Computed values

| compound | symmetry | method | shear modulus [GPa] | E-modulus [GPa] | Poisson's ratio | theoretical density [g/cm³] | K [GPa] | A^U |
|---|---|---|---|---|---|---|---|---|
| rhombohedral PtNi₃Co₂ | R3̄m, rhombohedral | r2SCAN meta-GGA | 84.5 | 225 | 0.33 | 11.7 | 220 | 0.92 |
| cubic Hf₆ScN₈ | Fm3̄m, cubic | r2SCAN meta-GGA | 185 | 447 | 0.21 | 11.3 | 254 | 0.09 |
| rhombohedral ordered Ta₀.₇₅Nb₀.₂₅Fe₂ | R3m, rhombohedral | r2SCAN meta-GGA | 99.7 | 255 | 0.28 | 11.1 | 194 | 0.15 |
| trigonal ZnGeTeO₆ | P312, trigonal | r2SCAN meta-GGA | 66.8 | 175 | 0.31 | 6.19 | 144 | 1.1 |
| orthorhombic Ag₄Sc₃Ge₂Si₂ | Immm, orthorhombic | r2SCAN meta-GGA | 54.4 | 139 | 0.28 | 6.45 | 106 | 0.16 |
| monoclinic Mg₂CaSr₆ | C2/m, monoclinic | r2SCAN meta-GGA | 6.4 | 16.7 | 0.31 | 2.44 | 14.7 | 4.0 |
| orthorhombic AlHgCsF₆ | Imma, orthorhombic | r2SCAN meta-GGA | 20.9 | 53.8 | 0.29 | 5.47 | 42.0 | 0.57 |
| orthorhombic ordered CuSb₀.₅As₀.₅ | Amm2, orthorhombic | r2SCAN meta-GGA | 21.8 | 59.6 | 0.37 | 6.99 | 73.7 | 1.7 |
| orthorhombic Ba₅P₂OS | Cmc2₁, orthorhombic | r²SCAN+rVV10 | 16.2 | 42.1 | 0.30 | 4.71 | 34.1 | 1.9 |
| CdSn2F6·6H2O | P-1 | r²SCAN+rVV10 | 5.4 | 14.6 | 0.35 | 3.19 | 15.4 | 2.8 |
| C24H24B2O6 | P-1 | r²SCAN+rVV10 | 7.8 | 19.9 | 0.28 | 1.45 | 11.9 | 8.6 |
| rhombohedral NiFe₃Si₄ | R3, rhombohedral | r2SCAN meta-GGA | 136 | 341 | 0.25 | 6.50 | 226 | 0.03 |
| monoclinic C₄H₂₀N₄O₆P₂Zn | P2₁/c, monoclinic | r²SCAN+rVV10 | 9.3 | 25.2 | 0.36 | 1.96 | 28.5 | 2.3 |
| tetragonal InAg₆Sb | P4/mmm, tetragonal | r2SCAN meta-GGA | 25.2 | 69.2 | 0.37 | 9.73 | 90.1 | 0.32 |
| orthorhombic AuLa₂N | Cmcm, orthorhombic | r2SCAN meta-GGA | 31.6 | 84.3 | 0.34 | 9.05 | 84.1 | 0.47 |
| tetragonal Zn₄Ni₅W | P4/mmm, tetragonal | r2SCAN meta-GGA | 84.8 | 221 | 0.30 | 10.3 | 188 | 1.2 |